Simulation summary

Crystal  System  Theory  Remark  Result
α-cristobalite SiO2(101) surface with 4.9 Si-H groups per nm²  (1-ethyl-1,4-cyclohexadiene)(ethylbenzene)ruthenium adsorbed, in-plane cell area 1.63 nm²  transition-state theory on ωB97M-V//r2SCAN+rVV10  not checked against measurements  activation energy of non-dissociative desorption at 250 °C (Arrhenius) 0.64 eV; log10 of the molecular desorption rate constant in s⁻¹ at 150 °C 10.1; log10 of the molecular desorption rate constant in s⁻¹ at 250 °C 11.5; log10 of the molecular desorption rate constant in s⁻¹ at 350 °C 12.5
bare cubic TaN(100), distorted  dicarbonyl(cyclopentadienyl)(ethyl)ruthenium adsorbed, in-plane cell area 1.54 nm²  transition-state theory on rev-vdW-DF2//r2SCAN+rVV10  not checked against measurements; a structure isn't fully relaxed; its electronic state is in doubt; the ideal slab's distortion is peculiar to this cell  activation energy of non-dissociative desorption at 250 °C (Arrhenius) 2.51 eV; log10 of the molecular desorption rate constant in s⁻¹ at 150 °C -9.8; log10 of the molecular desorption rate constant in s⁻¹ at 250 °C -4.0; log10 of the molecular desorption rate constant in s⁻¹ at 350 °C -0.2; log10 of the molecular desorption rate constant in s⁻¹ at 450 °C 2.6